| crystal | space group | case | functional | remark | result |
|---|---|---|---|---|---|
| TlAu2Sb | P4/mmm | - | r2SCAN-L | - | DOS near EF (about ±0.2 eV) 0.441 states/eV per atom; mean carrier speed at the Fermi energy 9.380 10⁵ m/s |
| tetragonal Rh4CuAl5 | P4/mmm, tetragonal | +1.2% isotropic strain within the (001) plane | BLYP | doubtful | DOS near EF (about ±0.2 eV) 0.341 states/eV per atom |
| LaIr2Zn2 | I4/mmm | - | DFT-PBEsol | - | DOS near EF (about ±0.2 eV) 0.443 states/eV per atom |
| tetragonal SmSnO | P4/nmm, tetragonal | - | DFT (r2SCAN) | - | DOS near EF (about ±0.2 eV) 1.202 states/eV per atom; spin polarisation near the Fermi level 72.24 %; largest on-site spin moment 5.134 Bohr magnetons |